Within r2SCAN, a (11-21)-oriented trigonal SiBCP surface (P3m1) (remark: may be polar) is found to have a surface energy of 2.3 J m-2.
Within r2SCAN, a (110)-oriented tetragonal Bi8SiF6 surface (P422) is found to have a surface energy of 0.1 J m-2.
A (10-12)-oriented surface of trigonal CAS2 (CaAl2Si2O8) (P-3c1) was studied in r2SCAN, where its surface energy equals 1.0 J m-2.
a (110)-oriented tetragonal intermetallic Pd2AgHg surface (P4/mmm) was studied in r2SCAN, where its surface energy equals 1.0 J m-2.